{"compound": "unsupported (111) nanosheet of 3 cation layers taken from the cubic P-43m polymorph of ZrO2", "system": "clean slab with symmetry constraints", "method": "one-shot HSE06 on r2SCAN+rVV10 orbitals and geometries", "remark": "this method missed its lab check; keeps its phase only while its symmetry is held; the k-mesh can miss a band edge", "E_vac − E_VBM(bulk) on the side with the higher vacuum level [eV]": 8.37, "depth of the bulk valence band maximum below the lower of the two surface vacuum levels [eV]": 8.31}
{"compound": "H/Si(100)-(2×1) with H-Si-Si-H dimers", "system": "etch step H2O2(g) → H2O (near the surface, with no covalent bond to it) + O (on a further Si and its neighbour Si), with the surface's Si-Si parted (the first reaction of H2O2 near the Si-Si dimer bond of (*Si)2(*SiH)SiH; biaxially strained by +2%), cell area 1.23 nm²", "method": "HSE06-D3(BJ)//r2SCAN+rVV10", "remark": "its k-points omit Γ, so the gap may be too wide", "computed electronic gap of the starting thin slab model, counting surface states [eV]": 2.08, "highest occupied level of the slab relative to the vacuum level before reaction [eV]": -5.67, "slab conduction band minimum (CBM) including surface states, relative to vacuum, before reaction [eV]": -3.59, "computed thin-slab energy gap at the reaction saddle point, taking surface states into account [eV]": 1.36, "computed thin-slab band gap including surface states with the products adsorbed [eV]": 2.19}
{"compound": "the gas-phase reaction Ru(EtCp)Et(CO)2 → Ru(EtCp)Et(CO) + CO", "method": "CCSD(T)//PBE0-D3(BJ)", "bond dissociation enthalpy at 298 K [kJ mol⁻¹]": 139.2}
{"compound": "CuAu-type NbIr", "system": "crystal structure from r2SCAN", "method": "r2SCAN with spin–orbit coupling", "remark": "the lattice has imaginary phonons at 295 K in one or more functionals", "specific Sharvin conductance, (001) plane [×10¹⁵ S/m²]": 1.08, "specific Sharvin conductance, (100) plane [×10¹⁵ S/m²]": 1.16, "specific Sharvin conductance, (110) plane [×10¹⁵ S/m²]": 1.30, "specific Sharvin conductance, (101) plane [×10¹⁵ S/m²]": 1.24, "specific Sharvin conductance, (111) plane [×10¹⁵ S/m²]": 1.30}
{"compound": "gaseous As(OEt)2", "system": "name: diethoxoarsenic", "method": "binary-encounter-Bethe (BEB) theory on Hartree-Fock orbitals with an ωB97M-V threshold", "remark": "not checked against measurements", "Maxwellian-averaged ionization rate coefficient at an electron temperature of 2 eV [m³/s]": 4.8e-16, "Maxwellian-averaged ionization rate coefficient at an electron temperature of 3 eV [m³/s]": 3.2e-15, "Maxwellian-averaged ionization rate coefficient at an electron temperature of 5 eV [m³/s]": 2e-14, "Maxwellian-averaged ionization rate coefficient at an electron temperature of 10 eV [m³/s]": 1.1e-13}
{"compound": "bare Ru(0001)", "system": "ordered monolayer of the thiol C10H5F17S (R-SH → RS* + ½ H2, R = 1H,1H,2H,2H-perfluorodecyl), 2.65 molecules per nm², 1 per cell", "method": "rev-vdW-DF2", "number of gauche dihedrals in the tail chains [per cell]": 0, "average number of bonds formed with the substrate [per molecule]": 3, "avg. bond length, adsorbate S to substrate Ru [Å]": 2.31}
{"compound": "tetragonal hafnium dioxide", "system": "Cr_Hf defect", "method": "DD-RSH-CAM", "remark": "this method missed its lab check on levels", "full width at half maximum of the emission band at 300 K for hole capture at charge -2 [eV]": 0.84}
{"compound": "bare Pt(111) surface", "system": "MoOCl4 adsorbed, surface cell area 1.07 nm²", "method": "r2SCAN+rVV10", "remark": "its electronic state is in doubt", "μ_cell(after adsorption) − μ_cell(before adsorption), positive for the positive end outward [e Å]": -0.02, "adsorption-induced work function change [eV]": 0.04, "zero-point correction to the adsorption energy, ΔE_ZPE [eV]": 0.00, "adsorption entropy ΔS_ads at 250 °C and 1 bar, harmonic approximation [J/(mol K)]": -176}
{"compound": "bare Cu(111) surface", "system": "reaction RuO4 → RuO3* + O* at a full inhibitor layer of CF3COOH (bound by CF3COOH → C2O2F3* + ½ H2; 6.1 per nm²), less one molecule per cell,, cell footprint 1.48 nm², gas pressure set to 10 Pa", "method": "transition-state theory on optB88-vdW//r2SCAN+rVV10", "remark": "not checked against measurements; the inhibitors move aside, over an unknown barrier; the product can fall back, so it assumes a further step that takes 1 s; with estimated vibrations", "log10 of the net rate per site in s⁻¹ at 150 °C, ignoring competing reactions": -7.5, "log10 of the net rate per site in s⁻¹ at 250 °C, ignoring competing reactions": -5.9, "log10 of the net rate per site in s⁻¹ at 350 °C, ignoring competing reactions": -4.8}
{"compound": "isolated slab with 3 metal-atom layers built from bulk P42/nmc Hf0.5Zr0.5O2 in the (101) orientation", "system": "orientation given in the axes of a 3.6 × 3.6 × 5.2 Å cell, Hf planes alternating with Zr planes, 4 H2O per surface, in-plane cell area 45 Å²", "method": "one-shot HSE06 on r2SCAN+rVV10 orbitals and geometries", "remark": "not checked against measurements; it may have no barrier to the lower form; sensitive to the arrangement of H; only metastable; the k-mesh can miss a band edge", "ionization potential (IP) at the face with the higher vacuum level [eV]": 6.64, "ionisation energy on the lower-vacuum-level side [eV]": 6.62, "χ (face with higher E_vac) [eV]": 1.01, "EA (lower-vacuum-level face) [eV]": 0.98, "computed energy gap (counting any surface states) [eV]": 5.6}
{"compound": "theta-phase CuAl2, (101)[010] symmetric tilt GB, Zn on Al site", "system": "Al-site substitution, d = 3.5 Å from the GB plane, GB area per solute 0.92 nm²", "method": "DFT-r2SCAN", "remark": "not checked against measurements; a lower structure of the clean boundary exists", "energy change on moving the solute from a substitutional site in bulk CuAl2 to the segregation site [eV]": -0.04}
{"compound": "a-InGaZnO4 obtained at a quenching rate of 270 K ps⁻¹", "system": "O atom (bonded to 2 In and 1 Ga; 2.99 Å from the defect) at interstitial H (charge +1; as a hydroxyl; nearest metals Zn at 2.5 Å, Ga at 2.6 Å, In at 2.6 Å, Zn at 2.9 Å and In at 3.1 Å)", "method": "DFT-r2SCAN", "remark": "such values missed their lab check; a learned potential made the glass", "electric quadrupole coupling constant C_Q of the O-17 nucleus [MHz]": 5.49, "electric-field-gradient (EFG) asymmetry η": 0.68}
{"compound": "Cr-doped polar orthorhombic HfO2 (Pca2₁) with Cr on 6.25% of cation sites and charge-compensating vacancies on 1.56% of O sites", "system": "no applied stress, random alloy modelled by one Hf30Cr2O63 SQS, single-domain, axis convention: 1 the longest axis, 3 parallel to P on the fluorite-referenced branch", "method": "DFT-PBEsol", "remark": "not checked against measurements", "second-order elastic constant C44 [GPa]": 86, "second-order elastic constant C55 [GPa]": 78, "second-order elastic constant C66 [GPa]": 123}
{"compound": "S substituting for Si at the metastable form of the coincidence interface of C54 TiSi2(001) with N-terminated TiN(111)", "system": "substituting on the most compressed Si site, one solute atom per 1.38 nm², matched at 7:19 surface cells, rotated by 4.2°, TiN strained by -3.1% and -3.6%, with a the shortest axis and c the longest", "method": "DFT-r2SCAN", "remark": "not checked against measurements; an idealized interface, with no sites tried inside the TiN; the clean interface may be only metastable; the solute relaxes over 1 Å off that site", "energy change on moving the solute from a substitutional site in bulk TiSi2 to the segregation site [eV]": 0.87}
{"compound": "aqueous reaction between the OH⁻ anion and SiF3-H that breaks the Si–H bond", "system": "1 M etchant, 3 more waters treated explicitly, associative channel", "method": "ωB97M-V/SMD//B3LYP-D4", "remark": "this method missed its lab check", "ΔG_RC relative to isolated reactants (T = 25 °C) [kJ mol⁻¹]": 31.5, "ΔG_IM relative to the sum of the isolated reactants (adduct intermediate, T = 25 °C) [kJ mol⁻¹]": -75.3, "Gibbs energy of the second transition state relative to the separated reactants (Si-O forms, Si-H breaks and 3 H transfers, 25 °C) [kJ/mol]": 22.4, "free energy of the product complex with respect to the isolated reactants at 25 °C [kJ mol⁻¹]": -164.4}
{"compound": "the reaction MoF5* + B* → MoF4* + BF* on Mo(110)", "method": "RPBE//rev-vdW-DF2", "remark": "a lower path, on which other bonds change too, may exist", "E_a relative to separately adsorbed reactants [eV]": 1.18}